DFT results

compound & case & theory & remark & ⟨N_bonds⟩ (molecule–surface) [per molecule] & average O(molecule)–Al(surface) bond distance [angstrom] \\
\hline
Al2O3(0001) (α phase, clean surface) & ordered monolayer of the phosphonic acid C2H7O3P (R-PO(OH)2 → RPO3H* + H*, R = ethyl, H* on a surface anion), 5.11 molecules/nm², 1 per cell & rev-vdW-DF2 & protons moved, so the layer isn't quite the equation's product; includes a rearrangement of the surface & 3 & 1.84 \\